DFT results

| Compound | Case | Theory | Remark | Result |
|---|---|---|---|---|
| alpha-AlF3 (01-12) slab with one surplus AlF3 formula unit on the surface | ligand transfer F* + SiCl3(CH3) → Cl* + SiFCl2(CH3), which hands Cl to the added Al atom (originally bonded to 5 F), cell area 1.92 nm² | r²SCAN+rVV10 | - | length of the new Cl-Al bond in the product 2.06 Å |
| a-AlOF | ligand transfer F* + TiCl4 → Cl* + TiFCl3, which hands Cl to a top Al atom (originally bonded to 4 F and 2 O), cell area 1.39 nm² | r²SCAN+rVV10 | one site of one small amorphous model; the product has a lower form; the starting site has a lower form | length of the new Cl-Al bond in the product 2.45 Å |
| bare α-Al2O3(0001) | ligand transfer O* + COCl2 → O-COCl* + Cl*, which hands Cl to a top Al atom (originally bonded to 3 O), 1.37 nm² cell | r²SCAN+rVV10 | - | length of the new Cl-Al bond in the product 2.12 Å; length of the new C-O bond in the product 1.27 Å |